First-principles data

Calculations on P substituting for Si at the coincidence interface of tetragonal WSi2(110) with Ta-terminated WC-type TaN(0001) (one solute atom per 0.71 nm², matched at 4:9 surface cells, rotated by 0.2°, TaN strained by 3.1% and 2.3%) with RPBE (remark: not checked against measurements; an idealized interface, with no sites tried inside the TaN) yield a solute binding energy at the most stable site relative to a substitutional site in bulk WSi₂, negative if bound of -0.59 eV.

Calculations on a single H dopant replacing a host atom 3.7 Å under the Rh(100) surface (H relaxed to one side of the vacancy, including the energy of vacancy formation) with RPBE on rescaled rev-vdW-DF2 geometries (remark: the same calculation in rev-vdW-DF2 missed its lab check on pure metals) yield a H-for-Rh substitution energy vs. ½ H₂(g) and bulk Rh of 1.75 eV.

With r2SCAN ΔSCF on r2SCAN+rVV10 geometries, we obtain for a Cl atom (in CH3Cl2Si; bonded to Si, and to Hf of the surface; one of 2 alike) of reacted SiMeCl3 (split into CH3Cl2Si (on Hf and O) and Cl (on Hf)) on clean (1̄11)-oriented monoclinic HfO₂ surface (adsorbate coverage of 0.76 per nm²) (remark: not checked against measurements; other products may be lower) a core-level Cl 2p3/2 binding-energy shift (relative to Cl bonded to Si in gaseous SiMeCl3) of -0.70 eV, an initial-state part of the Cl 2p3/2 shift (relative to Cl bonded to Si in gaseous SiMeCl3) of 0.63 eV and a final-state (screening) part of the Cl 2p3/2 shift (relative to Cl bonded to Si in gaseous SiMeCl3) of -1.33 eV.

With DFT-HSE06, we obtain for the H-Si pair (Hᵢ–Si(B)) in zinc-blende boron nitride (charge +1, spin 1/2, about C3v symmetry, nucleus: N with 4 B at 1.57 Å, 3.16 Å from the atom with the most spin, mean of 3 alike) (remark: this charge is never the stable one) a ¹⁴N Fermi contact hyperfine constant of 4.53 MHz, a nitrogen-14 anisotropic hyperfine parameter (A∥ − a)/2 of 0.18 MHz, a ¹⁴N nuclear quadrupole coupling constant of 0.24 MHz, a quadrupolar asymmetry parameter ηQ of 0.38, a site spin magnetisation (Voronoi-cell integration) of 0.002 electrons and a Ns↑ − Ns↓ in the atom's PAW sphere of 0.001 electrons.

Calculations on adsorbed HCOO on Ir(211) with preadsorbed F at 12.8 atoms/nm² (A = 1.09 nm²) with rev-vdW-DF2 yield a d_min(O–Ir), adsorbate O to surface Ir of 2.08 Å, an O–C bond length in the adsorbate of 1.27 Å and a C–H bond length in the adsorbate of 1.10 Å.

Calculations on the first transition state in the aqueous cleavage of the Si-N bond of Si(OSiH3)3-NHSiH3 (a cluster model of silicon oxynitride) by H3PO4 with H3O⁺ (3 further explicit waters, etchant at 1 mol/L, its parts already together, associative path; at this point: Si-O forms) with B3LYP-D4/C-PCM yield a r(Si–N_leaving) of 1.858 Å, an imaginary frequency (absolute value) of 69 cm-1, a Si-O distance (forming bond) of 2.376 Å and an attack angle relative to the bond to the leaving group of 176 degrees.

With r2SCAN on HSE06 geometries, we obtain for a vanadium-for-Si substitution in 3C-silicon carbide (3C polytype, charge 0, spin 1/2, about D2d symmetry, nucleus: Si with 4 C at 1.89 Å, 4.36 Å from the atom with the most spin, mean of 4 alike) a site spin magnetisation (Voronoi-cell integration) of 0.000 electrons.

With ωB97X-D3(BJ), we obtain for the gas-phase protolysis Pt(MeCp)(CH3)3 + HN(CH3)2 → Pt(N(CH3)2)(MeCp)(CH3)2 + CH4 an entropy change of the reaction at 298 K and 1 bar of -53.6 J/(mol K).

With LAK on r2SCAN geometries, we obtain for an O atom (bonded to 2 Ga and 2 Zn; to 1 Ga and 2 Zn without the defect; 3.88 Å from the defect) at interstitial H (charge -1; as a hydroxyl; nearest metals Ga at 2.5 Å, Zn at 2.5 Å, Zn at 2.6 Å, Ga at 2.7 Å and In at 2.9 Å) in amorphous InGaZnO_x (In/Ga/Zn molar ratio 1/3/2) (remark: such values missed their lab check; a learned potential made the glass; metals trap two of the electrons, and in HSE06 such forms are almost never as stable as charge +1; includes a lasting rearrangement of the glass) a ¹⁷O QCC (C_Q) of 2.68 MHz.

Calculations on a single Rh impurity atom in densified SiO₂ glass (charge state +1, EF at midgap, averaged over the lowest-energy site of each cell) with PBEsol on r2SCAN geometries (remark: not checked against measurements; the glass is a bond-switching model) yield a solution energy relative to bulk Rh of 4.44 eV and an E_sol vs. isolated Rh atom of -2.23 eV.

Calculations on interstitial H at the Frank partial of interstitial type in C (Fd-3m) (Burgers vector 1/3⟨111⟩, line along ⟨110⟩, fault plane (111), core structure: 5/7 ring, with every atom fourfold, one defect per 10.1 Å of line) with HSE06 on r2SCAN geometries (remark: the same calculation in r2SCAN missed its lab check in Si) yield a binding energy to the dislocation (positive = attractive) at a Fermi level 0.15 eV above the VBM of 3.07 eV and a binding energy to the dislocation (positive = attractive) at a Fermi level 4.24 eV above the VBM of 4.89 eV.

With ωB97X-D3(BJ), we obtain for the reactant complex of the gas-phase abstraction Rh(Me-amd)(CO)2 + F → Rh(CH3NC(CH3)NCH2)(CO)2 + HF (doublet; Me-amd: N,N'-dimethylacetamidinate) a d(C–H) for the bond broken by the reaction of 1.10 Å, a Mayer bond order for the carbon–hydrogen bond that undergoes cleavage in the reaction of 0.95, a d(F–H) for the bond formed by the reaction of 2.70 Å and a MBO(F–H) for the bond formed during the reaction of 0.00.